{"compound": "InGaZnO4 with an amorphous structure", "system": "O atom (bonded to 1 In, 1 Ga and 2 Zn; 3.97 Å from the defect) at interstitial H (charge -1; as a hydroxyl; nearest metals Zn at 2.3 Å, Ga at 2.4 Å, Zn at 2.6 Å, Ga at 2.7 Å and Zn at 2.7 Å)", "method": "DFT (r2SCAN)", "remark": "such values missed their lab check; a learned potential made the glass; the structure isn't a minimum in HSE06; it may ionize in a larger cell; metals trap two of the electrons, and in HSE06 such forms are almost never as stable as charge +1; includes a lasting rearrangement of the glass; the sign means little, as η is near 1", "quadrupole coupling C_Q of ¹⁷O [MHz]": -2.39, "field-gradient asymmetry η": 0.97}